According to rVV10, C23H6F10O2S2 (P-1) (remark: doubtful) has a hole effective mass mh* harmonically averaged over directions of 2.995 mₑ. According to TASK, InSe (indium selenide) (C2/m) (-1.5% biaxial (100) strain at constant perpendicular cell length) has a hole effective mass mh* harmonically averaged over directions of 0.345 mₑ. Experimentally, unstrained InSe (hexagonal) has a hole mass of 0.5 m_e (in the basal plane).